{"compound": "Ti2PbC", "space_group": "P63/mmc", "method": "r2SCAN+rVV10, harmonic", "lowest Γ-point optical phonon frequency (r2SCAN, negative if imaginary) [cm^-1]": 45, "highest zone-centre mode frequency from r²SCAN, neglecting LO–TO splitting [cm^-1]": 609, "minimum r2SCAN phonon frequency at cell-doubling zone-boundary points (negative if imaginary) [cm^-1]": 33, "largest-magnitude imaginary frequency in the r2SCAN phonon spectrum (shown as negative, 0 if none) [cm^-1]": 0, "r²SCAN maximum phonon frequency ω_max [cm^-1]": 609, "mean phonon wavenumber at the r²SCAN level [cm^-1]": 290}